Calculated properties

| Formula | Case | Theory | Remark | Result |
|---|---|---|---|---|
| 5-atom Pt cluster on the bare TiN(100) surface | minimum-energy configuration found, non-reacted with the surface | r2SCAN+rVV10 | this method missed its lab check; a larger cell may hold a lower, longer shape | cluster binding energy per atom vs. separated adatoms on the surface (positive = bound) 0.72 eV; single-atom removal energy, referenced to an isolated adatom on the surface 0.78 eV; formation energy per atom relative to the bulk metal 1.09 eV; energy released per atom on forming the adsorbed cluster from free gas-phase atoms (positive if exothermic) 5.02 eV; reaction energy for dissociation into adsorbed fragments of 3 and 2 atoms 1.09 eV |
| Mo_3 on clean Si(100)-p(2×2) with buckled dimers | minimum-energy configuration found, non-reacted with the surface | DFT-PBEsol | the same calculation in r2SCAN+rVV10 missed its lab check; may include a change of the surface itself; an atom lies within the surface; rests on an intact structure that is metastable against reacting with the surface | cluster binding energy per atom vs. separated adatoms on the surface (positive = bound) 0.13 eV; single-atom removal energy, referenced to an isolated adatom on the surface 0.58 eV; formation energy per atom relative to the bulk metal 1.38 eV; energy released per atom on forming the adsorbed cluster from free gas-phase atoms (positive if exothermic) 5.74 eV |
| 5-atom cluster of copper on an α-cristobalite SiO<sub>2</sub>(101) slab terminated with 4.9 single silanols nm⁻² | minimum-energy configuration found, non-reacted with the surface | DFT-PBEsol | the same calculation in r2SCAN+rVV10 missed its lab check; may include a change of the surface itself; the flat form isn't level | cluster binding energy per atom vs. separated adatoms on the surface (positive = bound) 1.57 eV; single-atom removal energy, referenced to an isolated adatom on the surface 1.86 eV; formation energy per atom relative to the bulk metal 1.90 eV; energy released per atom on forming the adsorbed cluster from free gas-phase atoms (positive if exothermic) 2.18 eV; reaction energy for dissociation into adsorbed fragments of 3 and 2 atoms 1.59 eV |